Simulation summary

r²SCAN-D4//ωB97X-D3(BJ) run on the gas-phase dissociation Hf(MeCp)2 → Hf(MeCp) + MeCp (remark: not checked against measurements; a ground state's spin is unsure) finished: bond dissociation energy at 0 K = 4.54 eV
ωB97M-V//ωB97X-D3(BJ) run on the gas-phase dissociation RuO2Br2 → RuOBr2 + O (remark: not checked against measurements; unsure, as CCSD(T) disagrees; a ground state's spin is unsure) finished: bond dissociation energy at 0 K = 3.52 eV
ωB97M-V//ωB97X-D3(BJ) run on the gas-phase dissociation SeH(OiPr) → Se(OiPr) + H (remark: not checked against measurements) finished: bond dissociation energy at 0 K = 2.89 eV
CCSD(T)//ωB97X-D3(BJ) run on cleavage of the SiH3SiH–H bond in gas-phase Si2H5 (remark: not checked against measurements) finished: bond dissociation energy at 0 K = 3.01 eV
PBE0-D3(BJ)//ωB97X-D3(BJ) run on cleavage of the CoI–O bond in gas-phase CoOI (remark: not checked against measurements) finished: bond dissociation energy at 0 K = 4.05 eV
PBE0-D3(BJ)//ωB97X-D3(BJ) run on the gas-phase dissociation SOI2 → SI2 + O (remark: not checked against measurements) finished: bond dissociation energy at 0 K = 3.91 eV
r²SCAN-D4//ωB97X-D3(BJ) run on gas-phase dissociation SiCl3(Me-amd) → SiCl2(Me-amd) + Cl, Me-amd: N,N'-dimethylacetamidinato (remark: not checked against measurements) finished: bond dissociation energy at 0 K = 4.47 eV
r²SCAN-D4//ωB97X-D3(BJ) run on the gas-phase dissociation RuH2(PF3)4 → RuH2(PF3)3 + PF3 (remark: not checked against measurements) finished: bond dissociation energy at 0 K = 1.99 eV
r²SCAN-D4//ωB97X-D3(BJ) run on gas-phase dissociation benzotriazole → C6H4N3 (SMILES c1ccc2c(c1)[N]N=N2) + H (remark: not checked against measurements) finished: bond dissociation energy at 0 K = 4.33 eV
ωB97M-V//ωB97X-D3(BJ) run on gas-phase dissociation Ta(iPr)Cl4 → TaCl4 + iPr (remark: not checked against measurements) finished: bond dissociation energy at 0 K = 2.01 eV
PBE0-D3(BJ)//ωB97X-D3(BJ) run on removal of NH3 from gaseous TiF3(NH3) to leave TiF3 (remark: not checked against measurements) finished: bond dissociation energy at 0 K = 0.99 eV
CCSD(T)//ωB97X-D3(BJ) run on the gas-phase dissociation IrBr(CO)3 → IrBr(CO)2 + CO (remark: not checked against measurements) finished: bond dissociation energy at 0 K = 1.45 eV